Calculated properties

Task: estimate the r²SCAN+rVV10 result for C16H15ClN2OS (P-1).
Answer: hole mass (at 14° from [101]) 13 m_e and hole mass (at 5° from [11−1]) 36 m_e

Q: What does r²SCAN give for SrGeTeO6 (P312)?
A: The hole mass (in the ab plane) is 9.2 m_e and the hole mass (along c) is 6.4 m_e.

Q: What does HSE give for Sr3P4 (Fdd2)?
A: The theoretical least direct gap is 1.69 eV and the theoretical band gap with spin-orbit coupling is 1.49 eV.

Q: What does r²SCAN+U+rVV10 give for NiRbCs2Br6 (P-3m1)?
A: The electrons per atom (filled shells, Br 4p) is 5.6 and the band centre from the Fermi level (filled shells, Br 4p) is -1.39 eV.